{"formula": "α-quartz O2Si", "sg": "P3221, #154", "case": "O vacancy, charge +1, spin 1/2, about C1 symmetry, nucleus: O with 2 Si at 1.61 to 1.62 Å, 1.62 Å from the atom with the most spin, the 2nd highest in isotropic coupling's size of 3 such", "xc": "HSE06", "remark": "this charge is never the stable one", "isotropic ¹⁷O hyperfine coupling a [MHz]": -87.9, "axial ¹⁷O hyperfine coupling b (A∥ = a + 2b) [MHz]": -7.06, "quadrupole coupling eQVzz/h of ¹⁷O [MHz]": -5.60, "field-gradient asymmetry η": 0.17, "net spin on the atom (in its Voronoi cell) [electrons]": 0.052, "net s spin on the atom (in its PAW sphere) [electrons]": 0.010}
{"formula": "ferroelectric orthorhombic HfO2", "case": "N at the O position, charge +2, spin 1/2, on the O site with 3 Hf at a mean 2.10 Å, about C1 symmetry, nucleus: O with 3 Hf at 2.05 to 2.14 Å, 2.54 Å from the atom with the most spin", "xc": "r2SCAN on HSE06 geometries", "remark": "the electron may be partly the host's own; in a test radical the isotropic part was over 25% off the all-electron value", "isotropic ¹⁷O hyperfine coupling a [MHz]": -12.7, "axial ¹⁷O hyperfine coupling b (A∥ = a + 2b) [MHz]": -6.80}